Computed values

## CdSiN2 (space group #122), +2.4% biaxial strain in (001), no Poisson relaxation
DFT-PBEsol results
εs: 12.7

## Sn4Te5 (space group I4/m)
DFT-HSE06 results
compression modulus: 34 GPa

## L11 PtCu (space group R-3m), at 3 GPa
DFT-HSE06 results
density of electronic states g(E) within roughly 0.2 eV on either side of the Fermi level: 0.293 states/eV per atom
average electron speed at the Fermi level: 10.71 10⁵ m/s

## Hf6SeS5 (space group P-62m)
DFT-HSE06 results
density of electronic states g(E) within roughly 0.4 eV on either side of the Fermi level: 0.237 states/eV per atom
highest Γ-point phonon frequency of the simulation cell: 339.9 cm-1
mixing energy relative to HfSe and HfS in the P63/mmc structure: 10.27 meV per atom

## Mg2Si2PSbAs2 (space group C2), -3% biaxial strain in the (001) plane
DFT-PBEsol results
frequency of the lowest Γ-point optical mode (negative values denote imaginary frequencies): 57.44 cm-1

## MgGeP2O8 (space group #12)
SevenNet-0 (machine-learned potential) results
V/N: 11.0 A^3/atom

## ZrTiPd (space group P4/nmm), +1.6% biaxial strain in the (001) plane
PBEsol+SOC results
density of electronic states g(E) within roughly 0.2 eV on either side of the Fermi level: 0.796 states/eV per atom

## Ga2Fe2La (space group #139)
DFT-PBEsol results
remark: without LO-TO splitting
highest phonon wavenumber at q = 0 (without LO–TO splitting): 258 cm-1

## NbLaSr2O6 (space group #12)
DFT-HSE06 results
theoretical VBM–CBM gap: 4.66 eV

## gamma-Sr2GeSe4, -1.5% equibiaxial strain in (001)
PET-OMAD-S (machine-learned potential) results
strain energy: 1.829 meV per atom
avg. in-plane stress (+ = tension): -0.704 GPa

## ZrNbAl6 (space group C2/m)
DFT-r2SCAN results
mean Zr-site bond distance (CN = 12): 2.891 angstrom

## PbFeF6 (space group #148)
PET-OMat-S (machine-learned potential) results
remark: without LO-TO splitting
highest phonon wavenumber at q = 0 (without LO–TO splitting): 460 cm-1

## In5P2AsBi2 (space group #160), in the In5P2AsSb2 lattice
MACE-MPA-0 (machine-learned potential) results
remark: without LO-TO splitting
highest phonon wavenumber at q = 0 (without LO–TO splitting): 320 cm-1

## Na2MnSnSe4 (space group I-4)
DFT-r2SCAN results
total magnetic moment per atom: 0.00 Bohr magnetons per atom

## Ir2W (space group #63)
DFT-r2SCAN results
density ρ: 21.50 g cm⁻³
average nearest-neighbor distance ⟨dNN⟩: 2.700 angstrom
unit-cell edge length a: 8.307 angstrom
b: 4.847 angstrom
length of lattice vector c: 4.361 angstrom
mean Ir-site bond distance (CN = 12): 2.742 angstrom

## GaLuO3 (space group #74)
LDA (VWN) results
theoretical minimum direct band gap: 3.506 eV

## TaWN2 (space group P-6)
DFT-PBEsol results
remark: doubtful
e-ph resistivity at 300 K (I ∥ ab): 145.8 μΩ·cm
ρph(300 K) along c: 57.02 μΩ·cm
e-ph coupling constant: 1.488
mean free path of electrons at 300 K: 1.379 nm

## IrPdCuGa (space group F-43m)
MS0 results
density of electronic states g(E) within roughly 0.2 eV on either side of the Fermi level: 0.363 states/eV per atom
average electron speed at the Fermi level: 5.571 10⁵ m/s

## Ti2V2CN (space group Imm2)
DFT-HSE06 results
theoretical VBM–CBM gap: 0.00 eV

## TiRh7 (space group Fm-3m), +1% biaxial strain in the (001) plane
DFT-PBEsol results
theoretical VBM–CBM gap: 0.00 eV

## InWHf2 (space group #123)
DFT-PBEsol results
V/N: 19.5 A^3/atom

## ZnN6 (space group P21/c), -1.5% uniaxial strain along [010]
rVV10 results
remark: without LO-TO splitting
highest phonon wavenumber at q = 0 (without LO–TO splitting): 2182 cm-1

## W2P (space group #140), in the W2B lattice
HSE12s results
remark: without LO-TO splitting
highest phonon wavenumber at q = 0 (without LO–TO splitting): 523 cm-1

## Pb2GeSn (space group Pmm2)
DFT-r2SCAN results
V/N: 35.3 A^3/atom